Computed values

crystal & symmetry & system & measured & method & result \\
\hline
cubic boron arsenide & - & neutral As monovacancy (V_As), periodic cell with 32 atoms & undoped BAs (cubic, F-43m): band gap 1.81 eV & optB86b-vdW & theoretical largest energy gap near the Fermi level 0.734 eV; theoretical energy of the lowest unoccupied state relative to the highest occupied state 0.000 eV \\
SiP & - & As substituting for P (site 2 of 3) in a sheet, 1 in 18 & - & DFT-PBE & theoretical largest energy gap near the Fermi level 1.847 eV; theoretical energy of the lowest unoccupied state relative to the highest occupied state 1.847 eV \\
In4SbAs3 & P-43m & - & - & DFT-PBE & excess enthalpy over a mechanical mixture of F-43m InAs and F-43m InSb 17.09 meV per atom \\
Sn3CdO4 & - & Ag at the Sn position (Ag_Sn) (site 2 of 2) in a sheet, dopant: Ag, 8.33% & - & DFT-PBE & DOS within ~0.4 eV of E_F 0.171 states/eV per atom \\
rutile HfO2 & P42/mnm & F substituting for O, 6.25% F & - & DFT (r2SCAN) & a 4.841 Å; unit-cell edge length c 3.207 Å; average distance from the dopant site to its 3 nearest neighbors 2.251 Å; change in cell volume per atom 1.016 % \\
trigonal Cu6SeS5 & P3m1, no. 156 & neutral Cu monovacancy (V_Cu) (site 1 of 6), 36-atom supercell, elemental reference states & - & MACE-MPA-0 (machine-learned potential) & defect formation energy 0.47 eV \\
monoclinic Zn3SSeTe & Cm, no. 8 & (010) facet, 8.2-Å-thick slab & - & DFT (LDA) & ionization energy 5.88 eV \\
InGa2B2P5 & I-4m2 & (100) surface, 7.2 Å film & - & LAK & WF 4.91 eV \\